First-principles data

Crystal & Space group & System & Theory & Remark & Energy of formation [eV] \\
\hline
cesium hexafluoroiridate(IV) (Cs₂IrF₆) & Fm3̄m & neutral Cs monovacancy, supercell size: 36 atoms, reference: pure elements & SevenNet-l3i5 (machine-learned potential) & - & 4.2 \\
Ga₄N₃P & R3m & neutral Ga monovacancy (site 2 of 4), supercell size: 32 atoms, reference: pure elements & r2SCAN & - & 4.9 \\
Cu4GaGe & C2/m & neutral Ga-on-Cu antisite (next to 7 Cu, 4 Ga and 1 Ge), 24-atom cell, from the pure elements & r2SCAN & - & 0.5 \\
LaAgAl4Ge2 & R-3m & neutral Ge-on-Al antisite (4-fold site), 32-atom cell, from the pure elements & SevenNet-0 (machine-learned potential) & - & 0.3 \\
Bi₄Sc₂Ba₃ & C2/m & neutral Bi monovacancy (6-fold site), supercell size: 27 atoms, reference: pure elements & r2SCAN & - & 2.2 \\
CuPt₃Ca₂As₄ & P4̄m2 & neutral antisite Cu on the As sublattice (site 1 of 3), supercell size: 30 atoms, reference: pure elements & r2SCAN+SOC & doubtful: it includes the strain energy of another functional's geometry & 0.5 \\
Al₃MnLa & Pm3̄m & neutral N interstitial defect, supercell size: 40 atoms, reference: pure elements & LDA & doubtful: it includes the strain energy of another functional's geometry & -1.4 \\
SnGe₄S₄Se & Cm & neutral S monovacancy (site 4 of 4), supercell size: 30 atoms, reference: pure elements & r2SCAN+rVV10 & - & 2.0 \\
Ta₂Hf₃Ge₃ & P6₃/mcm & neutral Ta monovacancy, supercell size: 32 atoms, reference: pure elements & r2SCAN & - & 1.5 \\
InPtTh & P6̄2m & neutral Th monovacancy, supercell size: 27 atoms, reference: pure elements & PBEsol & - & 3.3 \\
Y3GaN & Pm-3m & neutral Ga vacancy, 40-atom cell, from the pure elements & revTPSS & doubtful: it includes the strain energy of another functional's geometry & 4.4 \\
SnTaK₂O₆ & Fm3̄m & neutral native Sn interstitial, supercell size: 30 atoms, reference: pure elements & HSE06 & doubtful: it includes the strain energy of another functional's geometry & -2.0 \\